## CO₂/Ir(211)
rev-vdW-DF2 results
shortest C–Ir bond length between adsorbate and surface: 2.05 Å
shortest O–Ir bond length between adsorbate and surface: 2.04 Å
largest O-C bond length inside the adsorbate: 1.31 Å